Crystal  Symmetry  Functional  Remark  net magnetization [Bohr magnetons per atom]
rhombohedral K$_4$BeP$_2$  R-3m  DFT (PBE)  -  0.0
SrNb3O6  P-62m  r2SCAN meta-GGA  -  0.0
monoclinic LiAlSi$_2$N$_4$  Pc  HSE06 hybrid DFT  -  0.0
orthorhombic Cs$_2$CrCl$_4$  Cmce  r²SCAN+U  the magnetic order is undecided  0.6
hexagonal TlVI$_3$  P6$_3$/mmc  r²SCAN+rVV10  -  0.0
TlBaO2Br  C2/m  HSE06 hybrid DFT  -  0.0
Ca₂I₆Th  C2/m  r²SCAN+rVV10  -  0.0
trigonal K$_2$GeBr$_6$  P-3m1  rev-vdW-DF2  -  0.0
orthorhombic La$_2$OsIr$_3$Si$_4$  C222  DFT (PBE)  -  0.0
K3Cu4F12  I4mm  r2SCAN meta-GGA  -  0.0
tetragonal RbBa$_2$Cr$_2$F$_{11}$  I4/mmm  r²SCAN+U+rVV10  -  0.0
cubic Li$_3$AuO  Pm-3m  r²SCANh  -  0.0
rhombohedral V$_3$Os$_3$Be$_2$  R32  r2SCAN meta-GGA  -  0.0
orthorhombic SrRhPt$_2$Si$_2$  Cmmm  r2SCAN meta-GGA  -  0.0
RbMgAs  P4/nmm  HSEsol  -  0.0
trigonal BiNb$_2$S$_4$  P-3m1  r²SCAN+rVV10  -  0.0